First-principles data

[DFT (LDA)] SnGe13 [P1]: N(E) within ~0.4 eV of E_F = 0.055 states/eV per atom
[r2SCAN+D3(BJ)-ATM+SOC] Hf2CuZn6(0001) surface [P-3m1], t_film = 11.1 Å: work function φ = 4.56 eV
[DFT-HSE06] CsCu3S2 [P-3m1], chlorine dopant on a sulfur site, 1 out of 12: theoretical max. energy gap near E_F = 1.178 eV, theoretical ε(lowest unoccupied) − ε(highest occupied) = 1.109 eV, net spin magnetic moment per cell = 1 μ_B, highest spin moment of any atom = 0.135 μ_B
[vdW-DF-cx] Nb3MoRu [Cmcm] (remark: doubtful: it includes the strain energy of another functional's geometry): formation enthalpy = -0.21 eV atom⁻¹
[DFT-r2SCAN] ScPt5P [P4/mmm], neutral antisite platinum on the scandium sublattice, 28-atom supercell: N(E) within ~0.4 eV of E_F = 0.413 states/eV per atom
[DFT-r2SCAN] ThIrSi3(100) surface [I4mm], t_film = 6.4 Å: N(E) within ~0.2 eV of E_F = 0.529 states/eV per atom
[DFT-r2SCAN] VNi5 [Cmmm]: mean atomic volume = 10.7 Å3/atom
[DFT-HSE06] Ti2MnTe6, neutral tellurium vacancy (next to 1 Mn and 2 Ti) in a sheet, 27-atom supercell: N(E) within ~0.4 eV of E_F = 0.272 states/eV per atom, spin polarization ratio near the Fermi energy = 27.95 %, net spin magnetic moment per cell = 10.8 μ_B, highest spin moment of any atom = 3.945 μ_B
[DFT-HSE06] La3Pt2NiIn3(10-10) surface [P-62m], t_film = 13.1 Å: theoretical VBM–CBM gap = 0.00 eV
[r2SCAN+rVV10] Ta4Mo(0001) surface [R-3m], t_film = 14.1 Å (remark: doubtful: it includes the strain energy of another functional's geometry): surface energy per unit area = 3.78 J/m²
[DFT-HSE06] Mg2CoSn(0001) surface [P63/mmc], t_film = 8.6 Å (remark: doubtful: it includes the strain energy of another functional's geometry): surface energy per unit area = 0.88 J/m²
[DFT-r2SCAN] Hf2Co12Si7 [P-6], neutral hafnium vacancy (18-fold site), 42-atom supercell (remark: doubtful: the cells may be in different spin or electronic states, so their differences needn't come from the stated change): average outward displacement of the defect's nearest neighbors = -0.014 Å, largest displacement of a host atom = 0.141 Å
[r2SCAN+SOC] CaMgSn6 [P4/mmm], neutral Ca-on-Mg antisite, 32-atom cell, from the pure elements (remark: doubtful: it includes the strain energy of another functional's geometry): E_f = -1.94 eV
[DFT-HSE06] NbFeS5 [P21/m]: theoretical VBM–CBM gap = 0.00 eV
[HSE12] HfPt3Pd4 [C2/m], Mn substituting for Hf, 1 in 4: N(E) within ~0.4 eV of E_F = 0.480 states/eV per atom, spin polarization ratio near the Fermi energy = -19.54 %, net spin magnetic moment per cell = 7.25 μ_B, highest spin moment of any atom = 4.502 μ_B
[DFT-PBEsol] SrCo3Ge2 [P6/mmm], As substituting for Ge, 1 in 12: substitution energy = -0.37 eV
[optB88-vdW] Mg3VO4 [Cmmm]: theoretical max. energy gap near E_F = 1.232 eV, theoretical ε(lowest unoccupied) − ε(highest occupied) = 1.232 eV
[GAM] TiW2AlC2 [P63/mmc], Ga substituting for Al, 1 in 8: N(E) within ~0.4 eV of E_F = 0.433 states/eV per atom
[SG4] PdTl2Br2Cl4(100) surface [I4/mmm], t_film = 13.9 Å: electron affinity = 6.02 eV
[LAK] LuAlO3 [Pnma], (001) surface, 10.2 Å film: electron affinity = 2.67 eV
[PET-OMat-S (machine-learned potential)] Sr4SiGe3 [Pmm2], lead dopant on a germanium site (site 3 of 3), 1 out of 12: substitution energy = 0.43 eV
[WC] Li3TaSSe3 [R3m]: theoretical max. energy gap near E_F = 2.721 eV, theoretical ε(lowest unoccupied) − ε(highest occupied) = 2.721 eV
[HISS] ZrSnS3Se [Pmn21], neutral Zr interstitial, 24-atom cell (remark: doubtful: the moment doesn't fit the electron count, so bands are partly filled on this k-mesh): theoretical ε(lowest unoccupied) − ε(highest occupied) = 0.000 eV, net spin magnetic moment per cell = 1 μ_B, highest spin moment of any atom = 0.131 μ_B
[DFT-HSE06] Cu2SnTe3(010) surface [Imm2], t_film = 12.9 Å: ionization potential = 4.79 eV
[r2SCAN+rVV10] NiCo2Ge2 [P-6m2], gold dopant on a nickel site, 1 out of 6 (remark: not the ground state; doubtful: it includes the strain energy of another functional's geometry): substitution energy = 2.30 eV
[HSE12s] Hf6RuGa2 [P-62m], germanium dopant on a gallium site, 1 out of 6: N(E) within ~0.4 eV of E_F = 0.740 states/eV per atom
[HSE03] Mg2Pt5P2 [P4/mmm]: N(E) within ~0.4 eV of E_F = 0.196 states/eV per atom
[DFT-PBEsol] Rh3Pt [P63/mmc], (0001) surface, 4.4 Å film: work function φ = 5.40 eV
[DFT-r2SCAN] BaSr5S2Te2Se2 [Pm]: theoretical VBM–CBM gap = 2.22 eV
[DFT-HSE06] V2O5 [Cc], neutral oxygen vacancy (site 4 of 5), supercell size: 28 atoms, chemical potential limit: V-rich (remark: doubtful: it includes the strain energy of another functional's geometry): E_f = -0.81 eV
[DFT-PBEsol] AgCu2AuSn2 [Cmcm] (remark: without LO-TO splitting): highest-frequency Γ mode without LO–TO splitting = 203 cm-1
[optB86b-vdW] SnGeSi2O8 [P-4], neutral tin vacancy, 48-atom simulation cell, with respect to the elemental phases (remark: doubtful: it includes the strain energy of another functional's geometry): E_f = 8.65 eV